Simulation summary

r2SCAN + Boltzmann transport with a constant mean free path predicts that CsCl-type HfRu (DFT-r2SCAN optimised crystal structure) (remark: this method missed its lab check) has an ordinary Hall coefficient for ωcτ ≪ 1 at 295 K (RH < 0 for electrons) of 4.21 ×10⁻¹⁰ m³/C. r2SCAN + T-matrix and Boltzmann transport gives F on As's site in zinc-blende AlAs (F-43m) (neutral, F relaxed off the site, like an interstitial beside a vacancy, 1e20 defects/cm³) (remark: this method missed its lab check) a phonon thermal conductivity at 300 K with the defect's mass mismatch but unchanged force constants of 60.9 W/mK and a phonon thermal conductivity at 300 K with defect-induced force-constant changes but no mass difference of 27.5 W/mK. r2SCAN+rVV10 gives a top Zr atom (originally bonded to 6 F) carrying 2 CH3 (the surface has 2 F fewer) on amorphous-state ZrF₄ (cell area 1.39 nm²) (remark: one site of one small amorphous model) a Bader atomic charge of Zr of 2.54 e, a total Bader charge of the ligands of -0.93 e, an outward movement of the Zr atom of 0.16 Å, a minimum Zr-surface bond length of 2.15 Å and a number of remaining Zr–surface bonds of 5. PBEsol ΔSCF on r2SCAN+rVV10 geometries gives a C atom (bonded to 2 O and C, and to Al of the surface) of intact adsorbed acetic acid on clean Al(111) (surface coverage 0.91 nm⁻²) (remark: its lab check passed, but had no case like this) a C 1s BE (vs. EF, one-point calibration to experiment) of 286.64 eV. HSE06 on r2SCAN geometries predicts that an O atom (bonded to 3 In; to 4 In without the defect; 3.23 Å from the defect) at interstitial H (charge +1; as a hydroxyl; nearest metals Zn at 2.2 Å, In at 2.5 Å, In at 2.5 Å, Zn at 2.7 Å and In at 2.8 Å) in amorphous oxide of In and Zn in the atomic ratio 5:1 (remark: such values missed their lab check; a learned potential made the glass) has a C_Q(¹⁷O) of 5.49 MHz. transition-state theory on r2SCAN+rVV10 predicts that the reaction Ru(cymene)(chd) → C16H21Ru* + H* (by C-H scission; Ru(cymene)(chd) = (1,3-cyclohexadiene)(p-cymene)ruthenium) at a full inhibitor layer of acetylacetone (enol) (bound by Hacac → C5H7O2* + ½ H2; 2.5 per nm²), less one molecule per cell, on clean Ru(0001) (supercell area 1.57 nm², p_gas = 10 Pa) (remark: not checked against measurements; a spectator ligand has slipped on or left its metal; other bonds change too; the top may be a constrained point on the way into the layer; with estimated vibrations) has a common logarithm of the rate coefficient for the reverse process (per second) at 250 °C of 7.1. rev-vdW-DF2 predicts that SiCl₂ adsorbed on the (111) face of NiSi terminated by both nickel and silicon and already bearing 13.0 silicon adatoms per square nanometer (A = 1.16 nm²) (remark: this method missed its lab check on clean surfaces) has an adsorption energy E_ads (negative = bound) of -2.10 eV and an adsorption energy difference from the bare surface (positive if weaker) of 0.30 eV. transition-state theory on r2SCAN+rVV10 gives the reaction O-H* + Hf(NMe2)4 → O-Hf(NMe2)3* + HNMe2 (Hf(NMe2)4 = tetrakis(dimethylamido)hafnium) at a full inhibitor layer of bis(dimethylamino)dimethylsilane (bound by SiMe2(NMe2)2 + H* → SiC4H12N* + C2H7N; 1.7 per nm²) on amorphous HfO2 with 6.7 OH per nm² (1.19 nm² cell, gas at 10 Pa) (remark: not checked against measurements; from a constrained structure, not a true saddle; includes a rearrangement of the surface; one patch of a glass that a learned potential made; the top may be a constrained point on the way into the layer; with estimated vibrations) a base-10 logarithm of the per-site net rate in s⁻¹ at 150 °C, assuming no competing reactions of -11.2, a base-10 logarithm of the per-site net rate in s⁻¹ at 250 °C, assuming no competing reactions of -10.5 and a base-10 logarithm of the per-site net rate in s⁻¹ at 350 °C, assuming no competing reactions of -10.1. harmonic transition-state theory on r2SCAN+rVV10//rev-vdW-DF2 predicts that the reaction cyclo[CH2CH2CH2CHCH2CH2CHCH]* → cod* + H* on Ir(211) (cod: 1,5-cyclooctadiene) (remark: the same calculation in rev-vdW-DF2 missed its lab check on barriers) has a log10(kf/s⁻¹) at 200 °C of 11.6, a log10(kf/s⁻¹) at 300 °C of 11.8, a log10(kf/s⁻¹) at 400 °C of 12.0 and a log10(k_rev/s⁻¹) at 300 °C, per site at unit coverages of 3.9. r2SCAN gives an In atom (bonded to 6 O at 2.06 to 2.34 Å) in amorphous mixed oxide of indium, gallium and zinc in the atomic proportions 1:1:4 (pristine, quenched model 4) (remark: such values missed their lab check, which had only other elements; a learned potential made the glass) a ¹¹⁵In NMR quadrupolar coupling parameter C_Q of -251 MHz and an EFG asymmetry parameter η of 0.73. r2SCAN predicts that ruthenium interstitial in hydrogenated SiCN glass, 21 at.% hydrogen (charge state +2, averaged over the lowest-energy site in each cell) (remark: this method missed its lab check; the glass is a bond-switching model; charge or spin leaves the guest in some cells; the guest binds to a flaw of the glass in some cells) has a minimum interatomic distance to Ru of 1.73 Å. scalar-relativistic CCSD(T) predicts that a free pair of neutral magnesium and antimony atoms (lowest unrestricted SCF solution located) (remark: unlike r2SCAN's) has a N↑ − N↓ at 0.3 Å separation of 1.